Calculated properties

When Cs₂PbCuCl₅ in Cmc2₁ is calculated with r2SCAN+rVV10, the cell volume per atom is 31 Å3/atom. When Tl3ZrF7 in R3m is calculated with DFT-r2SCAN, the second-order elastic constant C11 is 51.5 GPa, the second-order elastic constant C12 is 23.6 GPa, the second-order elastic constant C13 is 18.5 GPa, the second-order elastic constant C33 is 59.8 GPa, the second-order elastic constant C44 is 5.0 GPa and the second-order elastic constant C14 is 2.6 GPa. We ran r2SCAN+rVV10 on C₁₂H₂₆Cl₂N₂O₄Pd in P-1 and found that its number of electrons in occupied 2p states per N atom is 3.7, its barycentre of the filled part of the N 2p band referenced to the valence band edge Ev is -5.99 eV, its number of electrons in occupied 1s states per H atom is 0.7, its barycentre of the filled part of the H 1s band referenced to the valence band edge Ev is -5.63 eV, its number of electrons in occupied 4d states per Pd atom is 8.8 and its barycentre of the filled part of the Pd 4d band referenced to the valence band edge Ev is -1.37 eV. When Cr3S4-type FeTi2S4 in C2/m is calculated with DFT-r2SCAN, the second-order elastic constant C44 is 42.4 GPa, the second-order elastic constant C55 is 38.4 GPa, the second-order elastic constant C66 is 64.1 GPa, the second-order elastic constant C15 is 0.2 GPa, the second-order elastic constant C25 is 1.9 GPa and the second-order elastic constant C35 is 1.8 GPa. We ran DFT-r2SCAN on SrEuMgWO₆ in F-43m and found that its average electron effective mass is 1.40 m_0. We ran r2SCAN+rVV10 on CsCaIrCl₆ in P312 and found that its electric field gradient (EFG) Vzz at cesium nuclei is -7.83 ×10²¹ V/m², its (Vxx − Vyy)/Vzz at the Cs site is 0.00, its abs(CQ) for Cs is 0.649 MHz, its highest NQR transition frequency for Cs is 0.139 MHz, its electric field gradient (EFG) Vzz at calcium nuclei is 1.41 ×10²¹ V/m² and its (Vxx − Vyy)/Vzz at the Ca site is 0.00. We ran DFT-r2SCAN on Fe2BiO in I41/amd and found that its density of states at the Fermi level with spin-orbit coupling is 0.46 per eV per atom. We ran DFT-r2SCAN on MgBeSn₂P₄ in I-4 and found that its number of electrons in occupied 5s states per Sn atom is 1.3, its barycentre of the filled part of the Sn 5s band referenced to the valence band edge Ev is -7.95 eV, its number of electrons in occupied 5p states per Sn atom is 2.2, its number of electrons in occupied 3p states per P atom is 3.9 and its barycentre of the filled part of the P 3p band referenced to the valence band edge Ev is -2.47 eV.